DFT results

formula	case	theory	remark	initial-state ΔBE(In 1s) vs. the In mean in the defect-free film [eV]	initial-state chemical shift of the In 1s XPS binding energy from the same atom's defect-free value [eV]
InGaZnO4 in a low-density amorphous state at 4.75 g/cm³	In atom (bonded to 5 O; 2.56 Å from the defect) at interstitial H (charge +1; as a hydroxyl; nearest metals In at 2.6 Å, In at 2.6 Å, In at 3.0 Å, Ga at 3.0 Å and Zn at 3.3 Å)	r2SCAN	not checked against measurements; a learned potential made the glass; without the cell's charged background, about 0.2 eV higher per unit of positive charge; with the core hole its sign may differ	0.16	0.14